{"compound": "amorphous In-Ga-Zn oxide (In:Ga:Zn = 1:4:1)", "system": "Ga atom (bonded to 4 O; 3.26 Å from the defect) at interstitial H (charge +1; as a hydroxyl; nearest metals Ga at 2.3 Å, Ga at 2.6 Å, In at 2.7 Å, Zn at 3.0 Å and Ga at 3.2 Å)", "method": "HSE06 on r2SCAN geometries", "remark": "such values missed their lab check; a learned potential made the glass", "⁷¹Ga NMR quadrupolar coupling parameter C_Q [MHz]": 12.7}
{"compound": "H_i in a-In-Mg-O (In:Mg = 5:1)", "system": "Fermi energy at EC, chemical potential set by ½H2", "method": "HSE06 (relaxed in HSE06)", "remark": "a learned potential made the glass; not checked against measurements", "SD over samples of the formation energy at the ground-state site, q = +1 [eV]": 0.18, "standard deviation across samples of the formation energy at the most stable site in charge state -1 (hydride only for charge -1) [eV]": 0.13}
{"compound": "Hf(NMe2)4 adsorbed on GaN(0001), with H on three in four of the top Ga atoms", "system": "coverage 0.95 per nm², intact", "method": "RPBE-D3//r2SCAN+rVV10", "remark": "not checked against measurements; the slab has an unscreened polarization field; a bond of the surface opens", "E_ads (negative for stable adsorption) [eV]": -2.36}
{"compound": "layered hexagonal (held flat) AlN with Zn on 4.17% of the cation sites and Sn on 4.17% of the cation sites", "system": "stress-free, one quasi-random Al44Zn2Sn2N48 cell", "method": "HSE06 on r2SCAN+rVV10 geometries", "remark": "not checked against measurements", "total energy relative to the wurtzite structure [meV per formula unit]": 245.3}
{"compound": "gaseous Fe(C5H4Cl)(C5H5) (C5H4Cl has SMILES Clc1cc[cH-]c1)", "system": "from the crystal with space group P21/c, 8 formula units per primitive cell, an ordered model of a disordered crystal", "method": "rev-vdW-DF2", "electric dipole moment [D]": 1.76, "average Fe–C bond length [Å]": 2.031}
{"compound": "pristine RuAl(110)", "system": "N atom (bonded to 2 C and Ta, and to Ru of the surface; one of 2 alike) of intact adsorbed Ta(NMe2)5, surface concentration Γ = 1.00 nm⁻²", "method": "r2SCAN ΔSCF on r2SCAN+rVV10 geometries", "remark": "not checked against measurements; at best metastable, as a reacted form is lower", "core-level N 1s binding-energy shift (relative to N bonded to 2 C and Ta in gaseous Ta(NMe2)5, a mean over 5 such atoms, after adding the adsorbate-free surface's work function) [eV]": 0.37, "initial-state part of the N 1s shift (relative to N bonded to 2 C and Ta in gaseous Ta(NMe2)5, a mean over 5 such atoms, after adding the adsorbate-free surface's work function) [eV]": 2.50, "final-state (screening) part of the N 1s shift (relative to N bonded to 2 C and Ta in gaseous Ta(NMe2)5, a mean over 5 such atoms, after adding the adsorbate-free surface's work function) [eV]": -2.13}
{"compound": "exit-channel complex of the gas-phase In(CH3)F2 + Al(CH3)3 → In(CH3)2F + Al(CH3)2F ligand exchange", "system": "multiplicity: singlet", "method": "ωB97X-D3(BJ)", "r(In–F) of the scissile bond [Å]": 2.20, "Mayer bond order of the reaction's scissile In–F bond": 0.27, "r(Al–C) of the scissile bond [Å]": 4.07, "Mayer bond order of the reaction's scissile Al–C bond": 0.00, "distance between the In and C atoms that become bonded in the reaction [Å]": 2.11, "MBO(In–C) for the bond formed during the reaction": 1.10}
{"compound": "surface-fluorinated bixbyite Y2O3(111) (3.1 F_br/nm²)", "system": "surface O atom (bonded to H and 3 Y; 0.5 Å below the adsorbate-free surface's top heavy atom) beside reacted EtSH (split into C2H5S (on Y) and H (on O)), surface concentration Γ = 0.52 nm⁻²", "method": "r2SCAN on r2SCAN+rVV10 geometries", "remark": "other products may be lower", "Q_Bader of O (ground state) [e]": -1.42, "final-state Bader charge of O, including the core-hole charge [e]": -0.86}
{"compound": "a-In–Ga–Zn–O with cation ratio In:Ga:Zn = 1:2:1", "system": "Zn atom (bonded to 3 O; to 4 O without the defect; 2.49 Å from the defect) at interstitial H (charge -1; as a hydroxyl; nearest metals Zn at 2.5 Å, Ga at 2.5 Å, Ga at 2.6 Å, Zn at 2.9 Å and Ga at 3.1 Å)", "method": "r2SCAN meta-GGA", "remark": "not checked against measurements; a learned potential made the glass; it may ionize in a larger cell; metals trap two of the electrons, and in HSE06 such forms are almost never as stable as charge +1; includes a lasting rearrangement of the glass; without the cell's charged background, about 0.2 eV higher per unit of positive charge; with the core hole its sign may differ", "Zn 1s BE shift (initial state only) vs. mean Zn BE of the defect-free film [eV]": 0.38, "initial-state contribution to the Zn 1s binding energy shift, referenced to the same atom with no defect present [eV]": 0.06}
{"compound": "diamond cubic Si", "space_group": "Fd-3m", "system": "Bi on Si's site next to C on Si's site, charge 0, spin 1/2, about C3v symmetry, nucleus: C with 3 Si at 1.93 Å and 1 Bi at 2.60 Å, part of the defect and with the most spin", "method": "DD-PBE0 on HSE06 geometries", "A_iso(¹³C) [MHz]": 95.9, "anisotropic ¹³C HFC A_aniso (A∥ = A_iso + 2A_aniso) [MHz]": 23.4, "N↑ − N↓ in the atom's Voronoi cell [electrons]": 0.263}
{"compound": "zinc-blende ZnS(110), with one H2S for each top Zn, a third of them split into SH and H", "system": "etch step *Zn + *SH + HF(g) + H2O(g) → *Zn-F + H2O(g) + H2S(g) (HF turning SH into H2S, with H2O as the proton's relay), 1.22 nm² cell", "method": "rev-vdW-DF2//r2SCAN+rVV10", "remark": "not checked against measurements; a lower path may exist; the product is barely a minimum; the reference surface relaxed to a lower form", "energy barrier of the back reaction from the adsorbed products [eV]": 0.00}
{"compound": "amorphous-phase Al3O3N", "system": "reaction Al-O + H2 → Al-H + H-O of one molecule with one Al-O bond, one representative 1.76 Å bond, attacked Al coordinated by 2 O and 2 N, leaving O by 3 Al at 93° and 137° to that bond", "method": "PBE0-D3(BJ) on r2SCAN+rVV10 geometries", "remark": "the same calculation in r2SCAN+rVV10 missed its lab check on reaction energies; a learned potential made the glass; other bonds change too; the search is unsure in glasses with a metal; the attacked bond doesn't fully break", "energy change on reaction, starting from the free gas and the gas-free glass (negative when favoured) [eV]": 1.93}
{"compound": "initially clean wurtzite ZnO (10-10) with 3.0 O per nm² replaced by Br at 2 Br per O", "system": "reaction O(surface) + Br2(g) → 2 Br(surface) + 1/2 O2(g), surface area of 1.34 nm² per cell", "method": "RPBE//r2SCAN+rVV10", "remark": "not checked against measurements; a rebuilt layer, which a real surface needn't reach", "average ΔE of reaction over the coverage range from zero to the present coverage [eV]": -0.67}
{"compound": "polar orthorhombic (Pca21) Hf0.75Zr0.25O2 with Si on 6.25% of the cation sites", "system": "stress-free, one quasi-random Hf23Zr7Si2O64 cell, single domain, axis 1 the long one and 3 along the polarization as counted from fluorite", "method": "r2SCAN meta-GGA", "remark": "not checked against measurements", "effective piezoelectric coefficient d33,f of a clamped film along c [pm/V]": -6.49}
{"compound": "(001) face of bare monoclinic ZrO2", "system": "ordered monolayer of the sulfonic acid C4H10O3S (R-SO3H → RSO3* + H*, R = butyl, H* on a surface anion)", "method": "r2SCAN+rVV10 on rev-vdW-DF2 geometries", "remark": "not checked against measurements; the surface may rebuild to a lower form; a small difference, which magnifies errors; at one density or more, includes a rearrangement of the surface", "incremental reaction energy per added molecule (2.48 → 3.73 nm⁻², negative if exothermic) [eV]": -3.0}
{"compound": "freestanding ZnO thin film with (0001) orientation and 7 cation layers derived from the wurtzite structure (P63mc)", "system": "2×2 surface cell, positive face with 2 OH⁻ added, negative face with 2 H⁺ added, 1 Be replacing Zn per 36 Å² cell, located in the positive face's outermost cation layer", "method": "PBEsol on r2SCAN+rVV10 geometries", "remark": "the same calculation in r2SCAN+rVV10 missed its lab check", "Be segregation energy from the middle of the slab, negative values favourable [eV per Be]": -0.161}